1. cubic diamond (C), Mg_C–N_C, charge 0, spin 1/2, about Cs symmetry, nucleus: C with 4 C at 1.52 to 1.55 Å, 2.3 Å from the atom with the most spin, mean of 2 alike: DD-PBE0 on HSE06 geometries carbon-13 contact hyperfine coupling 28.1 MHz, dipolar part of the ¹³C hyperfine interaction, (A∥ − A_iso)/2 5.24 MHz, atomic spin population (Voronoi partitioning) 0.039 electrons